{"formula": "Pt5TiMg4", "sg": "P4/mmm, No. 123", "xc": "r2SCAN", "Ti-projected spin moment magnitude from a calculation with spin-orbit coupling [Bohr magnetons]": 0.57, "net spin moment μS from a spin-orbit calculation [μB per formula unit]": 0.78}
{"formula": "PtPd3", "sg": "Pmm2, No. 25", "xc": "r2SCAN", "Pd-projected spin moment magnitude from a calculation with spin-orbit coupling [Bohr magnetons]": 0.32, "Pt-projected spin moment magnitude from a calculation with spin-orbit coupling [Bohr magnetons]": 0.31, "net spin moment μS from a spin-orbit calculation [μB per formula unit]": 1.22}
{"formula": "AlGaPt2Ti2", "sg": "P-6m2, No. 187", "xc": "r2SCAN", "Ti-projected spin moment magnitude from a calculation with spin-orbit coupling [Bohr magnetons]": 0.43}
{"formula": "Ir2Co", "sg": "Immm, No. 71", "xc": "r2SCAN", "Co-projected spin moment magnitude from a calculation with spin-orbit coupling [Bohr magnetons]": 1.77, "net spin moment μS from a spin-orbit calculation [μB per formula unit]": 1.68}
{"formula": "PtRuV2", "sg": "C2/m, No. 12", "xc": "r2SCAN", "V-projected spin moment magnitude from a calculation with spin-orbit coupling [Bohr magnetons]": 0.40}
{"formula": "PaTlKCl6", "sg": "P-31c, No. 163", "xc": "r²SCAN+rVV10", "Pa-projected spin moment magnitude from a calculation with spin-orbit coupling [Bohr magnetons]": 0.86, "net spin moment μS from a spin-orbit calculation [μB per formula unit]": 0.93}
{"formula": "CrBiTe2", "sg": "R-3m, No. 166", "xc": "r²SCAN+rVV10", "Cr-projected spin moment magnitude from a calculation with spin-orbit coupling [Bohr magnetons]": 3.03}
{"formula": "TaTi2Sr3O9", "sg": "P-3m1, No. 164", "xc": "r²SCAN+U", "Ti-projected spin moment magnitude from a calculation with spin-orbit coupling [Bohr magnetons]": 0.27}